compound; functional; remark; ΔE_el for the reaction [eV]; ΔG_rxn (200 °C, each gas at 1 bar) [eV]; ΔG_rxn (300 °C, each gas at 1 bar) [eV]; ΔG_rxn (400 °C, each gas at 1 bar) [eV]
reaction IrCp(CO)2(g) + 1/2 CH3CH(CH3)OH(g) → Ir(s) + CpH(g) + 1/2 CH3C(CH2)OH(g) + 2 CO(g); optB88-vdW//rev-vdW-DF2; this method missed its lab check, putting depositions too far uphill; 1.71; 0.15; -0.14; -0.43
reaction Mo(CH2CHCH2)Cp(CO)2(g) → Mo(s) + CH2CCH2(g) + 5/2 C2H2(g) + 2 CO(g) + 1/2 H2(g); r²SCAN+rVV10//rev-vdW-DF2; this method missed its lab check, putting depositions too far uphill; 9.51; 5.17; 4.37; 3.57
Ru(CH₂CHCHCH₂)(CO)₃(g) + 4 NH₃(g) → Ru(s) + 4 HCN(g) + 3 CO(g) + 7 H₂(g); optB88-vdW//rev-vdW-DF2; this method missed its lab check, putting depositions too far uphill; 10.36; 2.83; 1.62; 0.40
reaction RhCl(PF3)2(g) + 1/2 H2O(g) → Rh(s) + 2 PF3(g) + 1/4 O2(g) + HCl(g); rev-vdW-DF2; this method missed its lab check, putting depositions too far uphill; 1.10; -0.27; -0.51; -0.74